Calculated properties

| Compound | Space group | Case | Method | Calculated energy gap [eV] | experimental value |
|---|---|---|---|---|---|
| SrCa2Au(0 1 0) surface | Pnma | thickness t = 14.9 Å | DFT-HSE06 | 0.00 | - |
| PtSbAs(0 0 1) surface | P213 | thickness t = 6.2 Å | GW (G₀W₀@r2SCAN) | 0.91 | - |
| CdS(11-20) surface | R3m | thickness t = 10.3 Å | DFT-HSE06 | 2.65 | bulk CdS (wurtzite, zincblende): band gap = 2.42 eV (300 K, direct) |
| InGa2Al2P5(1 0 0) surface | I-4m2 | thickness t = 7.8 Å | DFT-HSE06 | 1.80 | - |
| Ba2SrSb2(10-11) surface | P-3m1 | thickness t = 12.3 Å | DFT-HSE06 | 1.26 | - |
| PbCdHg2Se4 | I-42m | - | DFT-HSE06 | 1.24 | - |
| NbWMo4 | Cmm2 | (100) surface, 6.3 Å film | DFT-PBEsol | 0.00 | - |
| Co8Au | I4/mmm | (001) surface, 7.1 Å film | HISS | 0.00 | - |
| KTlCdSnTe4 | I222 | (010) surface, 12.6 Å film | DFT-HSE06 | 2.04 | - |
| BeHg3Te4(1 0 0) surface | I-42m | thickness t = 9.4 Å | TASK | 1.03 | - |
| Ag3PSe4(1 0 0) surface | Pmn21 | thickness t = 11.8 Å | rVV10 | 0.80 | - |
| MgCd3Se2Te2 | Cm | - | DFT-r2SCAN | 1.33 | - |
| UN2(1 1 1) surface | Fm-3m | thickness t = 9.0 Å | rSCAN | 1.05 | - |
| AuAg4In | Cmmm | (100) surface, 4.1 Å film | r2SCAN+SOC | 0.00 | - |
| HfPdCuSi2 | I-4m2 | - | DFT (LDA) | 0.00 | - |
| MgB(11-20) surface | R-3m | thickness t = 6.2 Å | HISS | 0.00 | - |